First-principles data

Within HSE06 on r2SCAN+rVV10 geometries, a free-standing (011) film of 8 cation layers cut from polar orthorhombic (Pca21) Hf0.5Zr0.5O2 (polar axis c, Hf and Zr in alternate planes, with 3 × (O replaced by NH) on each face per 37 Å² cell) (remark: not checked against measurements; it may have no barrier to the lower form; sensitive to the arrangement of H; only metastable; the k-mesh can miss a band edge) is found to have an electron affinity (from the bulk band edge, polarization's positive face) of -0.10 eV and an electron affinity (from the bulk band edge, polarization's negative face) of 0.59 eV.